Calculated properties

Within HSE06, the (110) surface of MgBeSi2P4 (I-4) (ending in MgSiP2 over P, from the bulk band edges) is found to have an ionization potential of 5.59 eV. Within HSE06, the (10-12) surface of cinnabar-type HgSe (P3221) (ending in Se over Hg, from the bulk band edges) is found to have an electron affinity of 4.52 eV. Within HSE06, the F4FeSn (100) surface (No. 2) (F termination above Fe, from the bulk band edges) is found to have an ionization potential of 5.53 eV. A random alloy of LaV0.25Pd0.75O3 (No. 14) was studied in r2SCAN+U (remark: The cell didn't keep the structure that is given, since it was strained by 6%, so its values are those of a distorted form), where its mixing energy equals -18.6 meV/atom, its interaction parameter equals -0.496 eV per shared site, its density equals 6.93 g/cm³ and its volume above Vegard's law equals 5.3 %. Within HSE06, the Pb_Tl defect in I5Rb3Tl2 (No. 12) is found to have a transition level above valence band (+1/0) of 2.97 eV, a transition level below conduction band (+1/0) of 0.83 eV, a transition level above valence band (0/-1) of 3.05 eV, a transition level below conduction band (0/-1) of 0.75 eV, a transition level above valence band (-1/-2) of 3.65 eV and a transition level below conduction band (-1/-2) of 0.16 eV. Within r2SCAN+rVV10, PdAlTe4 (C2/m) is found to have a volume of 25.8 Å³/atom. the antifluorite dimagnesium carbide (110) surface (Mg2C termination above Mg2C, from the bulk band edges) was studied in r²SCAN, where its ionization potential equals 4.16 eV. Within r2SCAN+rVV10, AsAuSe (No. 8) is found to have an exfoliation energy of 28.6 meV/Å², an exfoliation energy of 164 meV/atom and a layer step in vacuum level of 0.11 eV.